Computed values

Ga3P2As (#44) by HSE06@PBE → calculated band gap 2.12 eV
WSn3S8 (#166) by DFT-LDA → DOS near EF (about ±0.4 eV) 0.406 states/eV per atom
Si5GeP6, sheet by DFT (PBEsol) → electron affinity 3.89 eV
ordered In0.5Ga1.5S3 (#146), neutral indium-on-gallium antisite (site 3 of 3), pure-element reservoirs, 30-atom supercell by DFT (PBEsol) (remark: doubtful: it includes the strain energy of another functional's geometry) → formation energy E_f -0.02 eV
PbSiC2 (#160), (11-20) surface, slab thickness = 5.1 Å by DFT (PBEsol) → surface energy γ 1.16 J/m²
NaSn2As2 (#166), (11-20) surface, slab thickness = 4.1 Å by DFT (PBE) → DOS near EF (about ±0.2 eV) 0.466 states/eV per atom
KLiSnN2 (#115) by WC → elastic stiffness constant C13 27.18 GPa, elastic stiffness constant C33 85.53 GPa, elastic stiffness constant C44 4.77 GPa, Poisson's ratio from the Hill-averaged bulk and shear moduli 0.339
ordered Hf0.5Zr0.5N (#123) by DFT (PBE) (remark: without LO-TO splitting) → highest phonon wavenumber at q = 0 (without LO–TO splitting) 501 cm-1
alpha-cristobalite-like CO2, (001) surface, slab thickness = 12.7 Å by B3LYP → calculated smallest direct gap 8.074 eV
Hf2ZrS6 (#148), sheet, 1 ML by DFT-LDA → electron affinity 5.40 eV
Sr (Im-3m), (001) surface, 21.0 Å film by DFT (r2SCAN) → work function Φ 2.55 eV [measured: Sr (Fm-3m): work function 2.74 eV (approximate, photoelectric threshold)]
HfSnO4 (#65), (100) surface, slab thickness = 13.4 Å by DFT (PBE) → surface energy γ 0.91 J/m²
InGa2P2As (#8) by DFT (PBEsol) → electron band mass 0.06 m₀
ordered Ga0.5Al0.5Sb (#160) by DFT (PBE) → calculated band gap 0.21 eV
AlB2-type HfB2 (P6/mmm), (11-20) surface, 4.7 Å film by DFT (PBEsol) → surface energy γ 3.85 J/m²
CuNbO3 (#167), (11-20) surface, slab thickness = 10.3 Å by DFT (PBEsol) → average nearest-neighbor distance ⟨dNN⟩ 1.879 Å, extent of the slab's atomic coordinates along the surface normal 10.25 Å, shortest interatomic distance 1.786 Å